Calculated properties

| Formula | Symmetry | lab value | Method | Electron-phonon resistivity at 300 K [μΩ-cm] |
|---|---|---|---|---|
| orthorhombic MgAlB4 | Immm | - | GGA-PBEsol | 4.0 |
| ZrSi | Cmcm | ZrSi (phase not stated): resistivity 49 μΩ cm (298 K) | GGA-PBEsol | 27.3 |
| tetragonal Rh5CuAl4 | P4/mmm | - | r²SCAN | 8.3 |
| rhombohedral TaMo2N3 | R32 | - | r²SCAN | 33.1 |
| hexagonal AlRh6Si4 | P-6m2 | - | GGA-PBEsol | 44.5 |
| orthorhombic Zr3CN2 | Immm | - | r²SCAN | 14.2 |
| tetragonal ZrTi2Al4 | I4/mmm | - | r²SCAN | 30.1 |
| monoclinic TiIn | P21/m | - | r²SCAN | 37.8 |